Calculated properties

Formula & Symmetry & Case & Functional & Result & experimental value \\
\hline
rock-salt zirconium monoboride & - & - & DFT (r2SCAN) & mass per unit volume 5.72 g/cc; energy of cohesion 6.36 eV/atom; DOS at E_F 0.552 per eV per atom & density 6.7 g/cm³ (NaCl type, X-ray) \\
FeLiO10Si4 & P2/c, No. 13 & - & r²SCAN+U & mass per unit volume 2.50 g/cc; energy relative to the most stable decomposition products 27 meV per atom & - \\
NbPd4Pt4 & I4/mmm, No. 139 & - & DFT (r2SCAN) & mass per unit volume 15.70 g/cc; energy relative to the most stable decomposition products -11 meV per atom; energy of cohesion 5.44 eV/atom; DOS at E_F 0.95 per eV per atom & - \\
CFe2SiTh & Cmcm, No. 63 & spin-restricted & r²SCAN+rVV10 & mass per unit volume 9.20 g/cc; energy of cohesion 6.08 eV/atom; DOS at E_F 0.565 per eV per atom & - \\
AuCs8Cu16Se32V7 & P1, No. 1 & - & r²SCAN+rVV10 & mass per unit volume 5.17 g/cc; energy relative to the most stable decomposition products 29 meV per atom; energy of cohesion 3.85 eV/atom & - \\
Ag3Cd2Rb & P6/mmm, No. 191 & - & DFT (r2SCAN) & mass per unit volume 7.23 g/cc; energy relative to the most stable decomposition products 38 meV per atom; energy of cohesion 1.94 eV/atom; DOS at E_F 0.42 per eV per atom & - \\
DyBiSe3 & R3m & - & HSE06+D3 & mass per unit volume 7.53 g/cc; energy relative to the most stable decomposition products 64 meV per atom & - \\
As12Sb4Si8SrZn7 & P1, No. 1 & spin-restricted & r²SCANh & mass per unit volume 4.79 g/cc & - \\